DFT results

| Compound | Case | Method | Remark | Result |
|---|---|---|---|---|
| cerium-doped ZrO2 in the polar Pca2_1 phase, Ce on 6.25% of cation sites | at zero stress, single quasirandom Zr30Ce2O64 supercell without domain walls, tensor axes: 1 long axis, 3 along P (P = 0 in fluorite) | HSE06 hybrid DFT | not checked against measurements | piezoelectric coefficient d33 -1.8 pm/V; piezoelectric coefficient d31 -4.3 pm/V; piezoelectric coefficient d32 -2.5 pm/V; piezoelectric coefficient d15 -3.9 pm/V; piezoelectric coefficient d24 7.5 pm/V; d33,f (clamped film, along c) -3.79 pm/V |
| polar orthorhombic (Pca21) HfO2 with Gd on 3.12% of the cation sites and F on 1.56% of the anion sites | at zero stress, single quasirandom Hf31GdO63F supercell without domain walls, tensor axes: 1 long axis, 3 along P (P = 0 in fluorite) | HSE06 hybrid DFT | not checked against measurements | piezoelectric coefficient d33 -1.7 pm/V; piezoelectric coefficient d31 -3.9 pm/V; piezoelectric coefficient d32 -1.5 pm/V; piezoelectric coefficient d15 -3.5 pm/V; piezoelectric coefficient d24 5.5 pm/V; d33,f (clamped film, along c) -3.20 pm/V |
| magnesium- and titanium-codoped wurtzite Al0.67Sc0.33N, with 8.33% and 8.33% of cation sites occupied, respectively | unstressed single-domain crystal, disorder represented by a single Al24Sc16Ti4Mg4N48 quasirandom cell | r2SCAN meta-GGA | the same calculation in r2SCAN+rVV10 missed its lab check; uncertain, as one strain is very soft; functionals disagree widely | piezoelectric coefficient d33 47.1 pm/V |
| wurtzite Al0.83Sc0.17N with O on 6.25% of the anion sites and compensating vacancies on 2.08% of the cation sites | stress-free, one quasi-random Al39Sc8N45O3 cell, single domain | r²SCAN+rVV10 | this method missed its lab check | piezoelectric coefficient d33 12.4 pm/V; piezoelectric coefficient d31 -4.5 pm/V; piezoelectric coefficient d15 -2.6 pm/V; d33,f (clamped film, along c) 8.26 pm/V |
| wurtzite Zn0.67Mg0.33O with Be on 8.33% of the cation sites | stress-free, one quasi-random Zn28Mg16Be4O48 cell, single domain | r2SCAN meta-GGA | the same calculation in r2SCAN+rVV10 missed its lab check | piezoelectric coefficient d33 13.4 pm/V; piezoelectric coefficient d31 -6.1 pm/V; piezoelectric coefficient d15 -8.8 pm/V; d33,f (clamped film, along c) 6.98 pm/V |
| polar orthorhombic (Pca21) Hf0.5Zr0.5O2 with Y on 6.25% of the cation sites, Gd on 6.25% of the cation sites and compensating vacancies on 3.12% of the O sites | stress-free, one quasi-random Hf14Zr14Y2Gd2O62 cell, single domain, axis 1 the long one and 3 along the polarization as counted from fluorite | DFT (PBEsol) | not checked against measurements | piezoelectric coefficient d33 -1.2 pm/V; piezoelectric coefficient d31 3.2 pm/V; piezoelectric coefficient d32 -3.7 pm/V; piezoelectric coefficient d15 4.6 pm/V; piezoelectric coefficient d24 11.1 pm/V; d33,f (clamped film, along c) -1.59 pm/V |
| AlN (wurtzite), B content 4.17% of cation sites | unstressed single-domain crystal, disorder represented by a single Al46B2N48 quasirandom cell | HSE06 hybrid DFT | the same calculation in r2SCAN+rVV10 missed its lab check | piezoelectric coefficient d33 5.0 pm/V; piezoelectric coefficient d31 -2.1 pm/V; piezoelectric coefficient d15 -2.3 pm/V; d33,f (clamped film, along c) 3.85 pm/V |
| GaN (wurtzite), Sc content 45.8% of cation sites | unstressed single-domain crystal, disorder represented by a single Ga26Sc22N48 quasirandom cell | r2SCAN meta-GGA | the same calculation in r2SCAN+rVV10 missed its lab check | piezoelectric coefficient d33 22.1 pm/V; piezoelectric coefficient d31 -8.1 pm/V; piezoelectric coefficient d15 -2.6 pm/V; d33,f (clamped film, along c) 11.16 pm/V |
| wurtzite AlN with 2.08% Be on the cation sublattice and 2.08% O on the anion sublattice | unstressed single-domain crystal, disorder represented by a single Al47BeN47O quasirandom cell | HSE06 hybrid DFT | the same calculation in r2SCAN+rVV10 missed its lab check | piezoelectric coefficient d33 5.3 pm/V; piezoelectric coefficient d31 -2.1 pm/V; piezoelectric coefficient d15 -2.5 pm/V; d33,f (clamped film, along c) 4.07 pm/V |
| lithium- and phosphorus-codoped wurtzite AlN, with 8.33% and 8.33% of cation sites occupied, respectively | unstressed single-domain crystal, disorder represented by a single Al40Li4P4N48 quasirandom cell | r²SCAN+rVV10 | this method missed its lab check | piezoelectric coefficient d33 5.9 pm/V; piezoelectric coefficient d31 -2.4 pm/V; piezoelectric coefficient d15 -2.5 pm/V; d33,f (clamped film, along c) 4.32 pm/V |
| Ge-doped wurtzite Al0.67Sc0.33N with Ge on 12.5% of cation sites and charge-compensating vacancies on 4.17% of cation sites | unstressed single-domain crystal, disorder represented by a single Al24Sc16Ge6N48 quasirandom cell | HSE06 hybrid DFT | the same calculation in r2SCAN+rVV10 missed its lab check | piezoelectric coefficient d33 16.7 pm/V; piezoelectric coefficient d31 -5.5 pm/V; piezoelectric coefficient d15 -2.6 pm/V; d33,f (clamped film, along c) 10.90 pm/V |
| wurtzite ZnO alloyed with Mg at 50% of cation sites, with Mg filling contiguous (0001) planes in turn | no external stress, supercell composition Zn24Mg24O48, one polar domain | r²SCAN+rVV10 | this method missed its lab check | piezoelectric coefficient d33 17.8 pm/V; piezoelectric coefficient d31 -7.7 pm/V; piezoelectric coefficient d15 -10.1 pm/V; d33,f (clamped film, along c) 8.75 pm/V |
| HfO2 in the polar orthorhombic Pca2_1 structure with Al replacing 6.25% of the cations and O vacancies on 1.56% (compensating) and 1.56% (uncompensated) of the O sites | at zero stress, single quasirandom Hf30Al2O62 supercell without domain walls, tensor axes: 1 long axis, 3 along P (P = 0 in fluorite) | r2SCAN meta-GGA | not checked against measurements | piezoelectric coefficient d33 -2.3 pm/V; piezoelectric coefficient d31 -6.5 pm/V; piezoelectric coefficient d32 -0.9 pm/V; piezoelectric coefficient d15 -9.5 pm/V; piezoelectric coefficient d24 10.2 pm/V; d33,f (clamped film, along c) -4.01 pm/V |
| Bi-substituted polar orthorhombic HfO2 with Bi on 12.5% of cation sites and 3.12% of the O sites vacant to compensate it | at zero stress, single quasirandom Hf28Bi4O62 supercell without domain walls, tensor axes: 1 long axis, 3 along P (P = 0 in fluorite) | r2SCAN meta-GGA | not checked against measurements | piezoelectric coefficient d33 -1.9 pm/V; piezoelectric coefficient d31 -6.9 pm/V; piezoelectric coefficient d32 -1.5 pm/V; piezoelectric coefficient d15 -8.6 pm/V; piezoelectric coefficient d24 6.5 pm/V; d33,f (clamped film, along c) -4.13 pm/V |
| beryllium- and hafnium-codoped wurtzite AlN, with 4.17% and 4.17% of cation sites occupied, respectively | unstressed single-domain crystal, disorder represented by a single Al44Be2Hf2N48 quasirandom cell | r²SCAN+rVV10 | this method missed its lab check | piezoelectric coefficient d33 6.2 pm/V; piezoelectric coefficient d31 -2.5 pm/V; piezoelectric coefficient d15 -2.4 pm/V; d33,f (clamped film, along c) 4.62 pm/V |
| polar orthorhombic (Pca21) ZrO2 with Y on 3.12% of the cation sites and Nb on 3.12% of the cation sites | at zero stress, single quasirandom Zr30YNbO64 supercell without domain walls, tensor axes: 1 long axis, 3 along P (P = 0 in fluorite) | r2SCAN meta-GGA | not checked against measurements | piezoelectric coefficient d33 -1.9 pm/V; piezoelectric coefficient d31 -4.6 pm/V; piezoelectric coefficient d32 -2.9 pm/V; piezoelectric coefficient d15 -4.0 pm/V; piezoelectric coefficient d24 9.1 pm/V; d33,f (clamped film, along c) -4.13 pm/V |
| lithium- and boron-codoped wurtzite ZnO, with 4.17% and 4.17% of cation sites occupied, respectively | unstressed single-domain crystal, disorder represented by a single Zn44Li2B2O48 quasirandom cell | r2SCAN meta-GGA | the same calculation in r2SCAN+rVV10 missed its lab check | piezoelectric coefficient d33 10.7 pm/V; piezoelectric coefficient d31 -5.3 pm/V; piezoelectric coefficient d15 -12.0 pm/V; d33,f (clamped film, along c) 5.54 pm/V |
| wurtzite ZnO with Cd on 8.33% of the cation sites | stress-free, one quasi-random Zn44Cd4O48 cell, single domain | DFT-LDA | the same calculation in r2SCAN+rVV10 missed its lab check | piezoelectric coefficient d33 13.2 pm/V; piezoelectric coefficient d31 -6.6 pm/V; piezoelectric coefficient d15 -15.4 pm/V; d33,f (clamped film, along c) 6.02 pm/V |
| Al-doped polar orthorhombic HfO2 (Pca2₁) with Al on 6.25% of cation sites, compensating vacancies on 1.56% of O sites, and the dopants filling adjacent cation planes normal to b in turn | cell and ions relaxed to zero stress, Hf30Al2O63 cell, single-domain state, 1 along the long axis, 3 along P measured from the fluorite phase | r2SCAN meta-GGA | not checked against measurements | piezoelectric coefficient d33 -2.6 pm/V; piezoelectric coefficient d31 -8.0 pm/V; piezoelectric coefficient d32 -0.7 pm/V; piezoelectric coefficient d15 -6.7 pm/V; piezoelectric coefficient d24 7.2 pm/V; d33,f (clamped film, along c) -4.27 pm/V |
| zinc- and hafnium-codoped wurtzite GaN, with 25% and 25% of cation sites occupied, respectively | unstressed single-domain crystal, disorder represented by a single Ga24Zn12Hf12N48 quasirandom cell | r²SCAN+rVV10 | this method missed its lab check | piezoelectric coefficient d33 21.4 pm/V; piezoelectric coefficient d31 -7.7 pm/V; piezoelectric coefficient d15 -3.8 pm/V; d33,f (clamped film, along c) 12.22 pm/V |
| wurtzite Ga0.75Sc0.25N with Y on 4.17% of the cation sites | stress-free, one quasi-random Ga34Sc12Y2N48 cell, single domain | DFT-LDA | the same calculation in r2SCAN+rVV10 missed its lab check | piezoelectric coefficient d33 12.5 pm/V; piezoelectric coefficient d31 -4.9 pm/V; piezoelectric coefficient d15 -4.1 pm/V; d33,f (clamped film, along c) 7.42 pm/V |
| Cd-substituted polar orthorhombic ZrO2 with Cd on 6.25% of cation sites and 3.12% of the O sites vacant to compensate it | at zero stress, single quasirandom Zr30Cd2O62 supercell without domain walls, tensor axes: 1 long axis, 3 along P (P = 0 in fluorite) | HSE06 hybrid DFT | not checked against measurements | piezoelectric coefficient d33 -0.7 pm/V; piezoelectric coefficient d31 -3.0 pm/V; piezoelectric coefficient d32 -3.1 pm/V; piezoelectric coefficient d15 -3.0 pm/V; piezoelectric coefficient d24 6.8 pm/V; d33,f (clamped film, along c) -2.57 pm/V |
| BeO (wurtzite), Zn content 41.7% of cation sites | unstressed single-domain crystal, disorder represented by a single Be28Zn20O48 quasirandom cell | r2SCAN meta-GGA | not checked against measurements; uncertain, as one strain is very soft | piezoelectric coefficient d33 3.7 pm/V; piezoelectric coefficient d31 -1.9 pm/V; piezoelectric coefficient d15 -2.5 pm/V |
| magnesium- and silicon-codoped wurtzite GaN, with 25% and 25% of cation sites occupied, respectively | unstressed single-domain crystal, disorder represented by a single Ga24Mg12Si12N48 quasirandom cell | r2SCAN meta-GGA | the same calculation in r2SCAN+rVV10 missed its lab check | piezoelectric coefficient d33 4.0 pm/V; piezoelectric coefficient d31 -1.8 pm/V; piezoelectric coefficient d15 -2.6 pm/V; d33,f (clamped film, along c) 2.99 pm/V |
| Ga0.75Sc0.25N (wurtzite), Gd content 12.5% of cation sites | unstressed single-domain crystal, disorder represented by a single Ga30Sc12Gd6N48 quasirandom cell | DFT-LDA | the same calculation in r2SCAN+rVV10 missed its lab check | piezoelectric coefficient d33 21.9 pm/V; piezoelectric coefficient d31 -8.4 pm/V; piezoelectric coefficient d15 -3.9 pm/V; d33,f (clamped film, along c) 11.34 pm/V |
| Mg-substituted polar orthorhombic ZrO2 with Mg on 3.12% of cation sites and 1.56% of the O sites vacant to compensate it | at zero stress, single quasirandom Zr31MgO63 supercell without domain walls, tensor axes: 1 long axis, 3 along P (P = 0 in fluorite) | DFT (PBEsol) | not checked against measurements | piezoelectric coefficient d33 -2.1 pm/V; piezoelectric coefficient d31 -2.1 pm/V; piezoelectric coefficient d32 -3.3 pm/V; piezoelectric coefficient d15 -3.2 pm/V; piezoelectric coefficient d24 9.9 pm/V; d33,f (clamped film, along c) -3.83 pm/V |
| wurtzite Al0.67Sc0.33N with In on 12.5% of the cation sites | stress-free, one quasi-random Al26Sc16In6N48 cell, single domain | HSE06 hybrid DFT | the same calculation in r2SCAN+rVV10 missed its lab check | piezoelectric coefficient d33 19.9 pm/V; piezoelectric coefficient d31 -7.4 pm/V; piezoelectric coefficient d15 -2.7 pm/V; d33,f (clamped film, along c) 10.99 pm/V |
| wurtzite Al0.67Sc0.33N with Zn on 6.25% of the cation sites and compensating vacancies on 2.08% of the N sites | stress-free, one quasi-random Al29Sc16Zn3N47 cell, single domain | HSE06 hybrid DFT | the same calculation in r2SCAN+rVV10 missed its lab check | piezoelectric coefficient d33 23.6 pm/V; piezoelectric coefficient d31 -8.4 pm/V; piezoelectric coefficient d15 -2.7 pm/V; d33,f (clamped film, along c) 12.88 pm/V |
| tin-doped ZrO2 in the polar Pca2_1 phase, Sn on 18.8% of cation sites | at zero stress, single quasirandom Zr26Sn6O64 supercell without domain walls, tensor axes: 1 long axis, 3 along P (P = 0 in fluorite) | r2SCAN meta-GGA | not checked against measurements; uncertain, as one strain is very soft | piezoelectric coefficient d33 -5.3 pm/V; piezoelectric coefficient d31 -20.5 pm/V; piezoelectric coefficient d32 -1.0 pm/V; piezoelectric coefficient d15 -12.4 pm/V; piezoelectric coefficient d24 5.6 pm/V |
| Hf0.5Zr0.5O2 in the polar orthorhombic Pca2_1 structure with Y replacing 6.25% of the cations and O vacancies on 1.56% (compensating) and 1.56% (uncompensated) of the O sites | at zero stress, single quasirandom Hf15Zr15Y2O62 supercell without domain walls, tensor axes: 1 long axis, 3 along P (P = 0 in fluorite) | HSE06 hybrid DFT | not checked against measurements | piezoelectric coefficient d33 -1.9 pm/V; piezoelectric coefficient d31 -3.2 pm/V; piezoelectric coefficient d32 -2.0 pm/V; piezoelectric coefficient d15 -3.8 pm/V; piezoelectric coefficient d24 5.9 pm/V; d33,f (clamped film, along c) -3.39 pm/V |
| zinc- and zirconium-codoped wurtzite AlN, with 8.33% and 8.33% of cation sites occupied, respectively | unstressed single-domain crystal, disorder represented by a single Al40Zn4Zr4N48 quasirandom cell | r²SCAN+rVV10 | this method missed its lab check | piezoelectric coefficient d33 7.7 pm/V; piezoelectric coefficient d31 -3.1 pm/V; piezoelectric coefficient d15 -3.2 pm/V; d33,f (clamped film, along c) 5.46 pm/V |
| wurtzite ZnO with Li on 16.7% of the cation sites and Y on 16.7% of the cation sites | stress-free, one quasi-random Zn32Li8Y8O48 cell, single domain | r2SCAN meta-GGA | the same calculation in r2SCAN+rVV10 missed its lab check | piezoelectric coefficient d33 20.7 pm/V; piezoelectric coefficient d31 -9.1 pm/V; piezoelectric coefficient d15 -10.4 pm/V; d33,f (clamped film, along c) 10.56 pm/V |